DFT results

transition-state theory on HSE06-D3(BJ)//r²SCAN+rVV10 predicts that H2 adsorbed on a full inhibitor layer of (diethylamino)trimethylsilane (bound by SiMe3(NEt2) + H* → SiC3H9* + C4H11N; 2.8 per nm²) on a-SiO2 (4.1 OH/nm²) (lateral cell area 1.45 nm², under 10 Pa of gas) (remark: r2SCAN+rVV10 missed its lab check on layers' densities and losses; one patch of a glass that a learned potential made; the slab has a lower form) has a log10(equilibrium coverage) of the molecularly adsorbed species at 250 °C, as a fraction of sites and with reactions neglected of -6.3.
r²SCAN predicts that a Zn atom (bonded to 4 O; to 5 O without the defect; 3.88 Å from the defect) at an O vacancy (charge +2; the missing O was bonded to 1 In, 1 Ga and 1 Zn; nearest metals In at 2.2 Å, Ga at 2.4 Å, Zn at 2.7 Å, Zn at 2.8 Å and In at 3.2 Å) in am-InGaZnO4 (remark: such values missed their lab check; a learned potential made the glass) has a ⁶⁷Zn quadrupole coupling C_Q (eQV_zz/h) of 31.6 MHz and a quadrupolar asymmetry parameter η_Q of 0.36.
one-shot HSE06 on r²SCAN+rVV10 orbitals and geometries gives a free-standing (-101) film of 8 cation layers cut from monoclinic (P21/c) HfO2 (in-plane lattice relaxed, with areas as cut, bare) (remark: this method missed its lab check; the k-mesh can miss a band edge) an average bulk-referenced IP of the two surfaces of 7.86 eV.
HSE06-D3(BJ)//r²SCAN+rVV10 predicts that the etch step (*O)(*Si)(*SiH)SiF + HF(g) + H2O(g) → (*Si)(*SiH)SiF2···*OH + H2O(g) (HF adding across the Si-O back bond, with H2O as the proton's relay; O inserted in one of its back bonds) on H-terminated Si(100)-(2×1) (one H per dimer atom) (lateral cell size: 1.18 nm²) (remark: its k-points omit Γ, so the gap may be too wide) has a calculated electronic gap of the starting thin slab model, counting surface states of 2.28 eV, a highest occupied level of the slab relative to the vacuum level before reaction of -5.82 eV, an E_LUMO − E_vac of the slab before reaction of -3.54 eV, a calculated electronic band gap of the thin slab in the transition structure, with surface states included of 2.22 eV, a calculated thin-slab band gap including surface states after the reaction step and removal of any gaseous product of 2.20 eV and a top of the slab's occupied states relative to vacuum at the end of the step, with any evolved gas removed of -5.83 eV.
transition-state theory on PBE0-D3(BJ) predicts that the gas-phase reaction V(OEt)4 → VH(OEt)3 + MeCHO (remark: not checked against measurements) has a log10 k∞ (s⁻¹) at 200 °C of -9.6, a log10 k∞ (s⁻¹) at 300 °C of -5.6 and a log10 k∞ (s⁻¹) at 400 °C of -2.7.
RPBE//rev-vdW-DF2 predicts that the reaction Ru(cymene)(tmm)* → Ru(CH2C(CH)CH2)(cymene)* + H* on Ru(0001) (cymene: p-cymene, tmm: trimethylenemethane) (remark: this method puts whole depositions too far uphill) has a ΔE_rxn (species adsorbed separately) of -2.88 eV.
HSE06 ΔSCF gives an O atom (bonded to 1 Si at 1.56 Å and 1 Hf at 2.01 Å with an angle of 126°; 0.1 Å into the amorphous HfO2 from the SiO2/HfO2 interface nearest the channel's upper face) in a stack of HfO2/SiO2 (IL)/Si(001) (remark: atoms' shifts narrowly missed their lab check; one small model of the interface; includes this model's interface dipole) an O 1s core-level shift relative to the mean binding energy inside the amorphous SiO2 on the channel's top face of -1.58 eV.
dielectric-dependent r²SCAN hybrid on r²SCAN geometries gives F interstitial at a threading edge dislocation in GaN in P63mc, no. 186 (Burgers vector 1/3⟨11-20⟩, line along [0001], glide plane (1-100), core structure: 5/7 ring, one defect per 10.4 Å of line) (remark: the same calculation in r2SCAN missed its lab check in Si) a binding energy to the dislocation, positive if they attract, Fermi level 51% of the way up the gap, charge +1 at the core and -1 in the bulk of 4.23 eV.